Calculated properties

Σ7 (321)[-111] symmetric tilt grain boundary in bcc W, pulled along its normal at 0 K with the lateral lattice held, 60-site bicrystal 5.5 Å across at its narrowest with boundaries 13 Å apart, 520 eV cutoff, strain counted from the clean bicrystal's length
functional: r2SCAN
distance between the W-W neighbours that the load stretches most (at the highest stress): 3.27 Å
radius of the largest void, to the nearest nucleus (at the highest stress): 2.4 Å
largest lateral slip between neighbouring atoms (at the highest stress): 0.2 Å